{"compound": "Mn4B", "space_group": "No. 221", "method": "r2SCAN", "largest local moment [μ_B]": 4.42, "magnetisation μ0M [T]": 0.85, "magnitude of the spin polarisation P at the Fermi energy [%]": 44, "ferromagnetic stabilization energy relative to the lowest competing magnetic order [meV per magnetic atom]": -236}
{"compound": "FeV(BO3)2", "space_group": "No. 148", "method": "r2SCAN+U", "largest local moment [μ_B]": 4.06, "magnetisation μ0M [T]": 0.39, "ferromagnetic stabilization energy relative to the lowest competing magnetic order [meV per magnetic atom]": -65}
{"compound": "ZnHfRuO6", "space_group": "No. 60", "method": "r2SCAN+rVV10", "largest local moment [μ_B]": 1.06, "magnetisation μ0M [T]": 0.23, "magnitude of the spin polarisation P at the Fermi energy [%]": 100, "ferromagnetic stabilization energy relative to the lowest competing magnetic order [meV per magnetic atom]": 4}
{"compound": "TiCu2Au", "space_group": "No. 59", "method": "r2SCAN", "remark": "the magnetic order is undecided", "largest local moment [μ_B]": 0.18, "magnetisation μ0M [T]": 0.00, "magnitude of the spin polarisation P at the Fermi energy [%]": 0.00, "ferromagnetic stabilization energy relative to the lowest competing magnetic order [meV per magnetic atom]": -2}
{"compound": "Ti3Fe2Rh3Sn3", "space_group": "P3m1", "method": "PBEsol", "largest local moment [μ_B]": 1.23, "magnetisation μ0M [T]": 0.00, "magnitude of the spin polarisation P at the Fermi energy [%]": 0.00, "ferromagnetic stabilization energy relative to the lowest competing magnetic order [meV per magnetic atom]": -18}
{"compound": "Zn3CoTe5", "space_group": "No. 4", "method": "r2SCAN+rVV10", "remark": "the magnetic order is undecided", "largest local moment [μ_B]": 2.29, "magnetisation μ0M [T]": 0.05, "magnitude of the spin polarisation P at the Fermi energy [%]": 74, "ferromagnetic stabilization energy relative to the lowest competing magnetic order [meV per magnetic atom]": 0.0}
{"compound": "Cu3FeRh4O9", "space_group": "No. 187", "method": "r2SCAN+U", "remark": "the magnetic order is undecided", "largest local moment [μ_B]": 3.71, "ferromagnetic stabilization energy relative to the lowest competing magnetic order [meV per magnetic atom]": -324}
{"compound": "Y3CoFe3O10", "space_group": "No. 12", "method": "r2SCAN", "largest local moment [μ_B]": 3.71, "magnetisation μ0M [T]": 0.00, "ferromagnetic stabilization energy relative to the lowest competing magnetic order [meV per magnetic atom]": -150}
{"compound": "TiMnCo4Ge2", "space_group": "No. 141", "experiment": "Co2Mn0.5Ti0.5Ge (alloy, Fm-3m): saturation moment per atom 0.85 μB (low temperature compared to Tc, SQUID magnetometry)", "method": "r2SCAN", "largest local moment [μ_B]": 3.32, "magnetisation μ0M [T]": 0.86, "magnitude of the spin polarisation P at the Fermi energy [%]": 100, "ferromagnetic stabilization energy relative to the lowest competing magnetic order [meV per magnetic atom]": 129}
{"compound": "ZnCoO2", "space_group": "No. 33", "method": "r2SCANh", "largest local moment [μ_B]": 2.45, "magnetisation μ0M [T]": 0.00, "ferromagnetic stabilization energy relative to the lowest competing magnetic order [meV per magnetic atom]": -30}
{"compound": "Ni16O15(OH)2", "space_group": "No. 164", "method": "r2SCAN+U+rVV10", "largest local moment [μ_B]": 1.67, "magnetisation μ0M [T]": 0.00, "ferromagnetic stabilization energy relative to the lowest competing magnetic order [meV per magnetic atom]": -105}
{"compound": "MnScCrTe4", "space_group": "No. 74", "method": "r2SCAN+rVV10", "largest local moment [μ_B]": 4.31, "magnetisation μ0M [T]": 0.46, "ferromagnetic stabilization energy relative to the lowest competing magnetic order [meV per magnetic atom]": 8}
{"compound": "BaCo2NbN3", "space_group": "No. 8", "method": "r2SCAN", "largest local moment [μ_B]": 2.00, "magnetisation μ0M [T]": 0.18, "magnitude of the spin polarisation P at the Fermi energy [%]": 57, "ferromagnetic stabilization energy relative to the lowest competing magnetic order [meV per magnetic atom]": -13}
{"compound": "MnIrB", "space_group": "No. 38", "method": "r2SCAN", "largest local moment [μ_B]": 3.58, "magnetisation μ0M [T]": 0.14, "magnitude of the spin polarisation P at the Fermi energy [%]": 9, "ferromagnetic stabilization energy relative to the lowest competing magnetic order [meV per magnetic atom]": -103}
{"compound": "TiCrB4", "space_group": "P6/mmm", "method": "r2SCAN", "largest local moment [μ_B]": 2.06, "magnetisation μ0M [T]": 0.48, "magnitude of the spin polarisation P at the Fermi energy [%]": 61, "ferromagnetic stabilization energy relative to the lowest competing magnetic order [meV per magnetic atom]": 24}
{"compound": "Mn7C", "space_group": "No. 123", "method": "r2SCAN", "remark": "the magnetic order is undecided", "largest local moment [μ_B]": 4.35, "magnetisation μ0M [T]": 0.00, "magnitude of the spin polarisation P at the Fermi energy [%]": 0.00}
{"compound": "Co2Pd7Te6", "space_group": "No. 5", "method": "r2SCAN", "largest local moment [μ_B]": 1.80, "magnetisation μ0M [T]": 0.00, "magnitude of the spin polarisation P at the Fermi energy [%]": 0.00, "ferromagnetic stabilization energy relative to the lowest competing magnetic order [meV per magnetic atom]": -46}
{"compound": "K5In7", "space_group": "No. 123", "method": "r2SCAN", "remark": "the magnetic order is undecided", "largest local moment [μ_B]": 0.18, "magnetisation μ0M [T]": 0.02, "magnitude of the spin polarisation P at the Fermi energy [%]": 6}
{"compound": "GdY3COCl4", "space_group": "No. 156", "method": "r2SCAN", "largest local moment [μ_B]": 6.90, "magnetisation μ0M [T]": 0.00, "ferromagnetic stabilization energy relative to the lowest competing magnetic order [meV per magnetic atom]": -23}
{"compound": "NiZrN2", "space_group": "Pnma", "method": "r2SCAN", "largest local moment [μ_B]": 1.30, "magnetisation μ0M [T]": 0.00}
{"compound": "SrMn(CO3)2", "space_group": "No. 149", "method": "r2SCAN+U", "largest local moment [μ_B]": 4.31, "magnetisation μ0M [T]": 0.00, "ferromagnetic stabilization energy relative to the lowest competing magnetic order [meV per magnetic atom]": -4}
{"compound": "LuFe", "space_group": "Cmcm", "method": "r2SCAN", "largest local moment [μ_B]": 2.59, "magnetisation μ0M [T]": 0.00, "magnitude of the spin polarisation P at the Fermi energy [%]": 0.00, "ferromagnetic stabilization energy relative to the lowest competing magnetic order [meV per magnetic atom]": -75}
{"compound": "CuO", "space_group": "No. 66", "experiment": "CuO (phase not stated): ordered moment 0.68 μB (for Cu, very low temperature)", "method": "HSEsol", "largest local moment [μ_B]": 0.68, "magnetisation μ0M [T]": 0.00}
{"compound": "Nb2Fe", "space_group": "No. 123", "method": "r2SCAN", "largest local moment [μ_B]": 2.15, "magnetisation μ0M [T]": 0.28, "magnitude of the spin polarisation P at the Fermi energy [%]": 29, "ferromagnetic stabilization energy relative to the lowest competing magnetic order [meV per magnetic atom]": 6}